Calculated properties

crystal & system & functional & remark & result \\
\hline
bare C-type (bixbyite) Y$_2$O$_3$(111) & etch step *Y + *OH + HBr(g) → *Y-Br + H2O(g) (HBr turning OH into H2O; once the site has reacted with 1 HBr), 1.94 nm² cell & transition-state theory on rev-vdW-DF2//r²SCAN+rVV10 & not checked against measurements & log₁₀[r(1 Torr, 25 °C)/s⁻¹] for reaction from the gas phase (r per free site) -1.1; log₁₀[r(1 Torr, 250 °C)/s⁻¹] for reaction from the gas phase (r per free site) 0.5; log₁₀[r(1 Torr, 600 °C)/s⁻¹] for reaction from the gas phase (r per free site) 1.4; log10 of the forward rate constant (s⁻¹) at 25 °C, starting from the adsorbed reactant 3.8; log10 of the forward rate constant (s⁻¹) at 250 °C, starting from the adsorbed reactant 7.4; log10 of the forward rate constant (s⁻¹) at 600 °C, starting from the adsorbed reactant 9.3 \\
otherwise H-covered diamond(001)-2×1 & reaction H(g) + Cl* → HCl(g) (abstraction by a radical) at a surface C atom, a neighbouring C bears H, 1.01 nm² cell & transition-state theory on ωB97M-V//r²SCAN+rVV10 with a CCSD(T) cluster correction & r2SCAN+rVV10 missed its lab check on barriers & log10 of the gas-surface reaction rate in s⁻¹ per free site at a reactant gas pressure of 1 Torr and 700 °C 4.3; log10 of the gas-surface reaction rate in s⁻¹ per free site at a reactant gas pressure of 1 Torr and 900 °C 4.6; log10 of the gas-surface reaction rate in s⁻¹ per free site at a reactant gas pressure of 1 Torr and 1100 °C 4.8 \\
slab of Ge(111) whose top-layer atoms are each capped with one H & etch step (*Ge)3GeH + NF2(g) → (*Ge)3Ge• + NHF2(g) (NF2• taking H), 1.25 nm² cell & transition-state theory on r²SCAN+rVV10 & this method missed its lab check on barriers; semilocal DFT tends to lower or remove radicals' barriers & log₁₀[r(1 Torr, 25 °C)/s⁻¹] for reaction from the gas phase (r per free site) 0.5; log₁₀[r(1 Torr, 250 °C)/s⁻¹] for reaction from the gas phase (r per free site) 1.5; log₁₀[r(1 Torr, 600 °C)/s⁻¹] for reaction from the gas phase (r per free site) 2.2; log10 of the forward rate constant (s⁻¹) at 25 °C, starting from the adsorbed reactant 8.7 \\
clean (110) face of GaAs & reaction PH3(g) → PH2* + H* (dissociative adsorption; PH2 goes to the Ga atom and H to the As atom) at two top atoms that face each other across a trough (bare Ga and bare As), 1.35 nm² cell & transition-state theory on ωB97M-V//r²SCAN+rVV10 & r2SCAN+rVV10 missed its lab check on barriers & log10 of the gas-surface reaction rate in s⁻¹ per free site at a reactant gas pressure of 1 Torr and 400 °C 1.2; log10 of the gas-surface reaction rate in s⁻¹ per free site at a reactant gas pressure of 1 Torr and 550 °C 1.4; log10 of the gas-surface reaction rate in s⁻¹ per free site at a reactant gas pressure of 1 Torr and 700 °C 1.6; base-10 logarithm of the rate constant (s⁻¹) at 400 °C, with the adsorbed state as the initial state 6.1; base-10 logarithm of the rate constant (s⁻¹) at 550 °C, with the adsorbed state as the initial state 7.2; base-10 logarithm of the rate constant (s⁻¹) at 700 °C, with the adsorbed state as the initial state 8.0 \\
pristine Si(100) in the p(2×2) asymmetric-dimer structure & etch step CF3I(g) → CF3 (on 1 Si) + I (on 1 Si) (CF3I breaking its C-I bond), 1.18 nm² cell & transition-state theory on r²SCAN+rVV10 & not checked against measurements & log₁₀[r(1 Torr, 600 °C)/s⁻¹] for reaction from the gas phase (r per free site) 4.1; log10 of the forward rate constant (s⁻¹) at 25 °C, starting from the adsorbed reactant 7.9; log10 of the forward rate constant (s⁻¹) at 250 °C, starting from the adsorbed reactant 10.1; log10 of the forward rate constant (s⁻¹) at 600 °C, starting from the adsorbed reactant 11.3 \\
α-cristobalite SiO$_2$(101) with single silanols (one OH per surface Si) at 4.9 per nm² & reaction O-Mo(NtBu)2(NMe2)* + H2O → O-Mo(NtBu)(NHtBu)(NMe2)(OH)* (addition across a double bond; following O-H* + Mo(NtBu)2(NMe2)2 → O-Mo(NtBu)2(NMe2)* + HNMe2; the grafted Mo is bonded to one O of the surface), 1.63 nm² cell & transition-state theory on r²SCAN+rVV10 & not checked against measurements & log10 of the gas-surface reaction rate in s⁻¹ per free site at a reactant gas pressure of 1 Torr and 200 °C 4.8; log10 of the gas-surface reaction rate in s⁻¹ per free site at a reactant gas pressure of 1 Torr and 300 °C 4.3; log10 of the gas-surface reaction rate in s⁻¹ per free site at a reactant gas pressure of 1 Torr and 400 °C 3.9; base-10 logarithm of the rate constant (s⁻¹) at 100 °C, with the adsorbed state as the initial state 7.3; base-10 logarithm of the rate constant (s⁻¹) at 200 °C, with the adsorbed state as the initial state 8.4; base-10 logarithm of the rate constant (s⁻¹) at 300 °C, with the adsorbed state as the initial state 9.1 \\
hydroxylated anatase TiO$_2$(001) with 4.7×10¹⁴ cm⁻² terminal OH groups & reaction O-TiF3* + H2O → O-TiF2(OH)* + HF (co-reactant's ligand exchange; following O-H* + TiF4 → O-TiF3* + HF; the grafted Ti is bonded to one O and one OH of the surface), 1.28 nm² cell & transition-state theory on HSE06-D3(BJ)//r²SCAN+rVV10 & r2SCAN+rVV10 missed its lab check on barriers; the products lie above the transition state & log10 of the gas-surface reaction rate in s⁻¹ per free site at a reactant gas pressure of 1 Torr and 100 °C -1.2; log10 of the gas-surface reaction rate in s⁻¹ per free site at a reactant gas pressure of 1 Torr and 200 °C -0.7; log10 of the gas-surface reaction rate in s⁻¹ per free site at a reactant gas pressure of 1 Torr and 300 °C -0.3; log10 of the gas-surface reaction rate in s⁻¹ per free site at a reactant gas pressure of 1 Torr and 400 °C 0.0; base-10 logarithm of the rate constant (s⁻¹) at 100 °C, with the adsorbed state as the initial state 2.2; base-10 logarithm of the rate constant (s⁻¹) at 200 °C, with the adsorbed state as the initial state 4.3 \\
β-Si$_3$N$_4$(0001) surface with 6.0 NH$_2$/nm² and 6.0 NH/nm² & reaction N-Zr(NMe2)3* + NH3 → N-Zr(NH2)(NMe2)2* + HNMe2 (co-reactant's ligand exchange; following N-H* + Zr(NMe2)4 → N-Zr(NMe2)3* + HNMe2; the grafted Zr is bonded to one NH and one NH2 of the surface), 1.50 nm² cell & transition-state theory on rev-vdW-DF2//r²SCAN+rVV10 & r2SCAN+rVV10 missed its lab check on barriers & log10 of the gas-surface reaction rate in s⁻¹ per free site at a reactant gas pressure of 1 Torr and 100 °C -2.2; log10 of the gas-surface reaction rate in s⁻¹ per free site at a reactant gas pressure of 1 Torr and 200 °C -1.5; log10 of the gas-surface reaction rate in s⁻¹ per free site at a reactant gas pressure of 1 Torr and 300 °C -1.0; log10 of the gas-surface reaction rate in s⁻¹ per free site at a reactant gas pressure of 1 Torr and 400 °C -0.6; base-10 logarithm of the rate constant (s⁻¹) at 100 °C, with the adsorbed state as the initial state 1.0; base-10 logarithm of the rate constant (s⁻¹) at 200 °C, with the adsorbed state as the initial state 3.3 \\
Si$_{0.5}$Ge$_{0.5}$(100)-(2×1):F (one F per dimer atom) & etch step F2(g) → F (on a further Ge) + F (on the site's neighbour Si and a further Ge), with the surface's Si-Ge parted (the first reaction of F2 near the Si-Si back bond of (*Si)2SiF2; once the site has reacted with 1 F2), near the site: one Si that starts bonded to Si at 2.33, Ge at 2.39, Ge at 2.39 and Ge at 2.40 Å, 1.22 nm² cell & transition-state theory on HSE06-D3(BJ)//r²SCAN+rVV10 & r2SCAN+rVV10 missed its lab check on barriers; another bond may react more easily; one random arrangement of the alloy & log₁₀[r(1 Torr, 25 °C)/s⁻¹] for reaction from the gas phase (r per free site) 0.9; log₁₀[r(1 Torr, 250 °C)/s⁻¹] for reaction from the gas phase (r per free site) 1.9; log₁₀[r(1 Torr, 600 °C)/s⁻¹] for reaction from the gas phase (r per free site) 2.6 \\
InP(110) (clean surface) & reaction Sb(CH3)3(g) → Sb(CH3)2* + CH3* (dissociative adsorption; Sb(CH3)2 goes to the P atom and CH3 to the In atom) at two bonded surface atoms (bare In and bare P), 1.47 nm² cell & transition-state theory on RPBE//r²SCAN+rVV10 & r2SCAN+rVV10 missed its lab check on barriers; a higher saddle may lie on the way & log10 of the pseudo-first-order rate constant (s⁻¹) for reaction of a free site with the gas at 1 Torr and 400 °C -12.0; log10 of the pseudo-first-order rate constant (s⁻¹) for reaction of a free site with the gas at 1 Torr and 550 °C -9.6; log10 of the pseudo-first-order rate constant (s⁻¹) for reaction of a free site with the gas at 1 Torr and 700 °C -8.0; log_10 k(400 °C) for barrier crossing by the adsorbed reactant (k in s⁻¹) -1.4 \\
clean α-Al$_2$O$_3$(0001) surface & etch step COF2(g) → COF (on 1 Al and 1 O) + F (on 1 Al), with the surface's Al-Al, Al-O and Al-O parted (COF2 breaking its C-F bond), 1.37 nm² cell & transition-state theory on HSE06-D3(BJ)//r²SCAN+rVV10 & not checked against measurements; a higher saddle may lie on the way; a lower path may exist & log₁₀[r(1 Torr, 250 °C)/s⁻¹] for reaction from the gas phase (r per free site) 3.0; log₁₀[r(1 Torr, 600 °C)/s⁻¹] for reaction from the gas phase (r per free site) 2.4; log10 of the forward rate constant (s⁻¹) at 25 °C, starting from the adsorbed reactant 2.3; log10 of the forward rate constant (s⁻¹) at 250 °C, starting from the adsorbed reactant 6.5; log10 of the forward rate constant (s⁻¹) at 600 °C, starting from the adsorbed reactant 8.9 \\
bare AlN(10-10) & etch step CF3I(g) → CF2 (on 1 Al) + F (on 1 Al) + I (on 1 Al), where the CF2 is held only through its F, with no bond from its C to the surface (CF3I breaking its C-I bond), 0.93 nm² cell & transition-state theory on HSE06-D3(BJ)//r²SCAN+rVV10 & not checked against measurements & log₁₀[r(1 Torr, 600 °C)/s⁻¹] for reaction from the gas phase (r per free site) 1.4; log10 of the forward rate constant (s⁻¹) at 25 °C, starting from the adsorbed reactant -7.6; log10 of the forward rate constant (s⁻¹) at 250 °C, starting from the adsorbed reactant 1.1; log10 of the forward rate constant (s⁻¹) at 600 °C, starting from the adsorbed reactant 5.7 \\